- ZnCu₂GeTe₃Se (No. 8), ordered, space group P1, 50% unlike pairs: DFT (r2SCAN) cell volume per atom 25.8 Å³ per atom
- AgRb₃H₄ (No. 44): hybrid DFT (HSE06) cell volume per atom 22.7 Å³ per atom
- InB3N4 (Imm2): r2SCAN+D3(BJ) cell volume per atom 11.4 Å³ per atom
- Sn₂Au₅Pd₃Sr₄Ge₆ (No. 42): DFT (PBEsol) cell volume per atom 21.2 Å³ per atom
- IrV₇ (No. 139): hybrid DFT (HSE06) cell volume per atom 13.0 Å³ per atom
- CoCr₈ (No. 139), +1.2% [100] uniaxial strain: SevenNet-l3i5 (machine-learned potential) cell volume per atom 11.6 Å³ per atom
- TiCa₂O₄ (No. 91): SevenNet-l3i5 (machine-learned potential) cell volume per atom 13.9 Å³ per atom
- FrHgCu2S2 (C2/m): DFT (PBEsol) cell volume per atom 28.1 Å³ per atom